DFT results

Task: estimate the DFT-PBEsol result for Sr_Na in KNa2BO3 (space group Pmmn) (1 out of 8) (remark: doubtful).
Answer: total magnetic moment per cell 0.140 μB and largest local magnetic moment (spin contribution) 0.004 μB

Task: estimate the DFT-r2SCAN result for neutral V_Co (next to 12 Co) in TaCo7 (space group Fm-3m) (simulation box of 32 atoms) (remark: doubtful).
Answer: total magnetic moment per cell 37.16 μB

Task: estimate the DFT-PBEsol result for Sc_Ni in 2H-barium nickelate (1 out of 6) (remark: doubtful: the moment doesn't fit the electron count, so bands are partly filled on this k-mesh).
Answer: total magnetic moment per cell 0.868 μB and largest local magnetic moment (spin contribution) 0.092 μB

Task: estimate the DFT-r2SCAN result for neutral V_Sc in Sc3MnAl3Si2 (space group P31m) (simulation box of 27 atoms) (remark: not the ground state; doubtful).
Answer: total magnetic moment per cell 6.816 μB

Q: What does r2SCAN+D3(BJ)-ATM give for Sc_Ca in Ca2WO5 (space group C2) (1 out of 8) (remark: doubtful)?
A: The total magnetic moment per cell is 0.333 μB and the largest local magnetic moment (spin contribution) is 0.079 μB.

Task: estimate the MS0 result for Ti_Y in YCu2BiO2Se2 (space group P4mm) (1 out of 4).
Answer: total magnetic moment per cell 0.999 μB and largest local magnetic moment (spin contribution) 0.859 μB

Q: What does BEEF-vdW give for Nb_W (next to 6 Te) in ordered W0.5Mo0.5S0.75Te1.25 (space group P3m1) (25% Nb-doped) (remark: doubtful: the moment doesn't fit the electron count, so bands are partly filled on this k-mesh)?
A: The total magnetic moment per cell is 0.712 μB and the largest local magnetic moment (spin contribution) is 0.327 μB.

Task: estimate the DFT-PBEsol result for a neutral Cr vacancy (next to 8 Al and 6 Cr) in CrAl (space group Pnma) (32-atom cell) (remark: doubtful: the moment doesn't fit the electron count, so bands are partly filled on this k-mesh).
Answer: total magnetic moment per cell 5.449 μB and largest local magnetic moment (spin contribution) 1.861 μB

Q: What does DFT-PBEsol give for Ru_Fe in iron trifluoride (FeF3) (space group I41/amd) (1 out of 8) (remark: doubtful: the moment doesn't fit the electron count, so bands are partly filled on this k-mesh)?
A: The total magnetic moment per cell is 3.261 μB and the largest local magnetic moment (spin contribution) is 3.948 μB.

Task: estimate the DFT-r2SCAN result for neutral Co_Ga (8-fold site) in FeCo4Ga3 (space group P4/mmm) (simulation box of 32 atoms) (remark: doubtful).
Answer: total magnetic moment per cell 29.86 μB

Q: What does DFT (LDA) give for neutral Cs_i in CsGaH4 (space group Pnma) (simulation box of 48 atoms) (remark: doubtful)?
A: The total magnetic moment per cell is 0.100 μB and the largest local magnetic moment (spin contribution) is 0.002 μB.

Task: estimate the optPBE-vdW result for N_O in vanadyl difluoride (VOF2) (space group Pnn2) (1 out of 8).
Answer: total magnetic moment per cell 7 μB and largest local magnetic moment (spin contribution) 1.011 μB

Task: estimate the DFT-r2SCAN result for Fe_In in chalcopyrite copper indium telluride (1 out of 8).
Answer: total magnetic moment per cell 5 μB and largest local magnetic moment (spin contribution) 3.612 μB

Task: estimate the DFT-PBEsol result for S_B in tau-boride Co20Al3B6 (1 out of 6) (remark: doubtful).
Answer: total magnetic moment per cell 15.56 μB

Task: estimate the optPBE-vdW result for Sn_Ga in ordered In0.75Ga0.25Te0.25Se0.75 (space group R3m) (1 out of 4) (remark: doubtful: the moment doesn't fit the electron count, so bands are partly filled on this k-mesh).
Answer: total magnetic moment per cell 0.692 μB and largest local magnetic moment (spin contribution) 0.112 μB

Task: estimate the DFT-r2SCAN result for P_Se (6-fold site) in SrCaMnSe3 (space group Cmcm) (1 out of 18) (remark: not the ground state).
Answer: total magnetic moment per cell 29 μB and largest local magnetic moment (spin contribution) 4.321 μB

Task: estimate the DFT-PBEsol result for a neutral Sr vacancy in SrPb3Te4 (space group Cmmm) (32-atom cell) (remark: doubtful).
Answer: total magnetic moment per cell 0.196 μB and largest local magnetic moment (spin contribution) 0.029 μB

Task: estimate the r2SCAN+SOC result for Er_W in scheelite-type barium tungstate (1 out of 4).
Answer: total magnetic moment per cell 5.933 μB, largest local magnetic moment (spin contribution) 3.063 μB and max. abs. orbital moment on a single atom 1.028 μB

Q: What does DFT-PBEsol give for neutral V_Mg in rubidium magnesium chloride (RbMgCl3) (space group P63/mmc) (simulation box of 40 atoms) (remark: doubtful: the moment doesn't fit the electron count, so bands are partly filled on this k-mesh)?
A: The total magnetic moment per cell is 1.875 μB and the largest local magnetic moment (spin contribution) is 0.245 μB.

Task: estimate the PBEsol+SOC result for B_C (site 1 of 2) in shortite Na2Ca2C3O9 (1 out of 6).
Answer: total magnetic moment per cell 0.999 μB, largest local magnetic moment (spin contribution) 0.350 μB and max. abs. orbital moment on a single atom 0.002 μB

Task: estimate the vdW-DF2 result for Hf_Cu in chalcopyrite CuBSe2 (space group I-42d) (1 out of 8).
Answer: total magnetic moment per cell 1.071 μB and largest local magnetic moment (spin contribution) 0.454 μB

Task: estimate the DFT-PBEsol result for Sn substituting for Al (site 1 of 2) in CaAl2O4 (space group P21/m) (1 in 8).
Answer: total magnetic moment per cell 0.969 μB and largest local magnetic moment (spin contribution) 0.162 μB

Q: What does AM05 give for Ta_Ca in orthorhombic calcium zirconium oxide (space group Pnma) (25% Ta-doped) (remark: doubtful: the moment doesn't fit the electron count, so bands are partly filled on this k-mesh)?
A: The total magnetic moment per cell is 0.710 μB and the largest local magnetic moment (spin contribution) is 0.283 μB.

Task: estimate the DFT-PBEsol result for neutral Al_P in ordered Ga1.5Al1.5N2P (space group P-4m2) (simulation box of 48 atoms) (remark: doubtful: the moment doesn't fit the electron count, so bands are partly filled on this k-mesh).
Answer: total magnetic moment per cell 0.667 μB and largest local magnetic moment (spin contribution) 0.111 μB